Computed values

formula, symmetry, functional, remark, formation energy from the elements [eV per atom], lab value
orthorhombic GaAlO3, Pnma, MACE-MPA-0 (machine-learned potential), -, -2.5, -
tetragonal AZTS (Ag2ZnSnS4), P-42c, LAK, doubtful: it includes the strain energy of another functional's geometry, -0.6, -
hexagonal ordered Ti2CTe0.5Se0.5, P-6m2, r²SCAN+rVV10, -, -1.1, -
orthorhombic distrontium divanadate (Sr2V2O7), Cmcm, WC, doubtful: it includes the strain energy of another functional's geometry, -2.9, -
SrCu4Sn2, I4/mcm, HSE06, -, -0.3, -
TeSe, P63mc, PET-OMAD-S (machine-learned potential), -, 0.4, -
orthorhombic ordered Ta1.5Nb0.5WCu, Pmm2, MACE-MPA-0 (machine-learned potential), -, 0.0, -
monoclinic Cu2SiTe3, Cm, optB88-vdW, doubtful: it includes the strain energy of another functional's geometry, 0.0, -
cubic KHgBr3, Pm-3m, LDA+SOC, doubtful: it includes the strain energy of another functional's geometry, -1.1, KHgBr3 (phase not stated): formation enthalpy = -550.2 kJ/mol
tetragonal BaPbTa2Se6, P4/mmm, PBEsol, -, -0.7, -
tetragonal LaRu2AsP, I4mm, HSE06, doubtful: it includes the strain energy of another functional's geometry, -1.1, -
tetragonal RhPt5Cu4, P4/mmm, PET-OMat-S (machine-learned potential), -, -0.1, -
tetragonal Tl2SnH5F, I4mm, r2SCAN, -, -0.1, -
Pb3CdSe4, Amm2, r²SCAN+rVV10, -, -0.6, -
Ta3VS6Se2, P3m1, r2SCAN, doubtful: it includes the strain energy of another functional's geometry, -1.1, -
hexagonal Nb2NiAl3, P6_3/mmc, SevenNet-l3i5 (machine-learned potential), -, -0.5, -
monoclinic WV2O6, C2, r2SCAN, not the ground state; doubtful: it includes the strain energy of another functional's geometry, -2.3, -
Li2PdSe2, Cmc21, rev-vdW-DF2, doubtful: it includes the strain energy of another functional's geometry, -0.8, -
In2GeS4, I-4m2, r²SCAN+rVV10, doubtful: it includes the strain energy of another functional's geometry, -0.5, -
cubic CoPO, P2_13, WC, -, -1.1, -
orthorhombic BaAg2, Cmmm, HSE06, -, -0.3, -
hexagonal NaSnBi, P6_3mc, r2SCAN, -, -0.2, -
monoclinic Sc6Bi2SbSe3, C2/m, LDA, doubtful: it includes the strain energy of another functional's geometry, -1.3, -
tetragonal In2Ag2Sn3, I4/mmm, LDA, doubtful: it includes the strain energy of another functional's geometry, 0.0, -